Q: What does r2SCAN+rVV10 give for an α-In2Se3-type monolayer of In2SSe2 (Se-In-S-In-Se from the bottom) (coherent polarization switching at fixed lattice, from fourfold-coordinated metal at the bottom and sixfold at the top, s = path length over all atoms) (remark: not checked against measurements)?
A: The vertical position of the middle anion relative to the mean of the two metal heights (positive up) at s = 0.3 Å is 0.39 Å, the vertical position of the middle anion relative to the mean of the two metal heights (positive up) at s = 0.6 Å is 0.37 Å, the vertical position of the middle anion relative to the mean of the two metal heights (positive up) at s = 0.9 Å is 0.34 Å, the vertical position of the middle anion relative to the mean of the two metal heights (positive up) at s = 1.21 Å is 0.28 Å, the vertical position of the middle anion relative to the mean of the two metal heights (positive up) at s = 1.52 Å is 0.22 Å and the vertical position of the middle anion relative to the mean of the two metal heights (positive up) at s = 1.86 Å is 0.15 Å.